compound, space group, case, theory, E(2+/0) - E_VBM [eV], E_CBM - E(2+/0) [eV]
AlInP2, P-4m2, F at the P position, HSE06, 0.70, 1.56